DFT results

compound & case & functional & remark & result \\
\hline
Si & Zn-Cr pair (Zn$_{Si}$–Cr$_{i}$), M$_{tot}$ = 4 μ_B at q = 0, M$_{tot}$ = 5 μ_B at q = -1 & HISS & the carrier changes its orbital on the way; such barriers missed their lab check, and real ones can be far lower & classical electron-capture energy barrier from the crossing of the configuration-coordinate curves, initial charge 0 0.24 eV; Marcus barrier for electron capture in charge state 0 0.20 eV; E$_{b}$ (Marcus), hole capture, q = -1 2.29 eV \\
monoclinic Ga$_{2}$O$_{3}$ & Ca-vacancy pair (Ca$_{Ga}$–V$_{Ga}$), occupying the Ga(4 O, mean 1.84 Å) and Ga(6 O, mean 2.00 Å) sites, net magnetization 2 μB in charge state +2 and 1 μB in charge state +1, metastable configuration in charge states +2 and +1 & DFT-HSE06 & one charge is never the lowest (negative U); the same atoms are lower as another defect; may be a broken-symmetry spin state; the carrier's state changes on the way, so the curve is extrapolated; the carrier changes its orbital on the way; from an extrapolated curve; such barriers missed their lab check, and real ones can be far lower & classical electron-capture energy barrier from the crossing of the configuration-coordinate curves, initial charge +2 1.51 eV; Marcus barrier for electron capture in charge state +2 1.52 eV \\